Formula  Case  Theory  Remark  Electronic reaction energy [eV]  Reaction free energy with each gas at 1 bar (200 °C) [eV]  Reaction free energy with each gas at 1 bar (300 °C) [eV]  Reaction free energy with each gas at 1 bar (400 °C) [eV]
reaction 2 Rh(CH2CHCH2)(CO)2(g) + 9 AlH(CH3)2(g) → Rh2Al9(s) + 3 C2H2(g) + 4 CO(g) + 2 H2(g) + 9 CH3(g) + 9 CH4(g)  -  RPBE//rev-vdW-DF2  this method missed its lab check, putting depositions too far uphill  8.65  -0.18  -1.89  -3.57
reaction Rh(CH2CHCHCH2)Cp(g) + 1/4 CH3CH2OH(g) → Rh(s) + CpH(g) + CH2CHCHCH2(g) + 1/4 CH2CO(g)  -  r2SCAN+rVV10//rev-vdW-DF2  this method missed its lab check, putting depositions too far uphill  0.60  -0.36  -0.54  -0.72
reaction Ir(CH2CHCHCH2)Cp(g) + 81/8 O2(g) → Ir(s) + 9 CO2(g) + 13/4 H2(g) + 9/4 H2O(g)  -  optB88-vdW//rev-vdW-DF2  this method missed its lab check, putting depositions too far uphill  -42.85  -44.85  -45.21  -45.59
reaction Ni(iPr-dad)2(g) + 4 SiH3Cl(g) → NiSi2(s) + iPr-dad(g) + CH3CHCH2(g) + CH2CCH2(g) + 2 SiCl2(g) + 2 HCN(g) + 8 H2(g)  iPr-dad: 1,4-diisopropyl-1,4-diazabutadiene  RPBE//rev-vdW-DF2  this method missed its lab check, putting depositions too far uphill  5.99  -2.00  -3.44  -4.88
TiBr4(g) + 4 SiH3N(CH3)2(g) → TiSi2(s) + 4 CH3NCH2(g) + 2 SiBr2(g) + 8 H2(g)  -  rev-vdW-DF2  this method missed its lab check, putting depositions too far uphill  8.31  1.83  0.70  -0.45
reaction Rh(acac)(cod)(g) → Rh(s) + 29/4 C(s) + CO2(g) + 19/4 CH4(g)  acac: acetylacetonate, cod: 1,5-cyclooctadiene  rev-vdW-DF2  this method missed its lab check, putting depositions too far uphill  -4.42  -7.87  -8.51  -9.13
reaction MoCp(CO)2(NO)(g) + 17/18 O3(g) → Mo(s) + 5/6 CpH(g) + 2 CO2(g) + 5/6 CO(g) + NO(g)  -  rev-vdW-DF2  this method missed its lab check, putting depositions too far uphill  -4.41  -6.28  -6.65  -7.02
reaction 3/13 Al3Ti(s) + Ti(CH3)Cl3(g) → 9/13 AlCl3(s) + TiC(s) + 3/13 TiCl4(g) + 3/2 H2(g)  -  RPBE//rev-vdW-DF2  this method missed its lab check, putting depositions too far uphill  -0.28  -0.47  -0.46  -0.46